DFT results

According to SevenNet-l3i5 (machine-learned potential), Ta2Nb4Al7 (space group R-3m) has an elastic Debye temperature θ_D of 377.9 K.
At the PET-OMat-S (machine-learned potential) level, tetragonal IrPt₁₂Rh₂ (space group I4/m) shows an elastic Debye temperature θ_D of 239.7 K.